Computed values

Crystal & System & Method & Remark & Fermi-referenced Ir 4f7/2 XPS binding energy calibrated to a single measured peak [eV] & ΔE$_{B}$(Ir 4f7/2) relative to the substrate line [eV] \\
\hline
Ir(111), with a quarter layer of O in fcc hollows (2×2) & surface Ir atom (bonded to 9 Ir, and to Cl of the adsorbate; 1.2 Å below the adsorbate-free surface's top heavy atom) beside intact adsorbed SiCl4, coverage 0.98 per nm² & PBEsol ΔSCF on r2SCAN+rVV10 geometries & its lab check passed, but had no case like this; at best metastable, as a reacted form is lower & 60.25 & -0.56 \\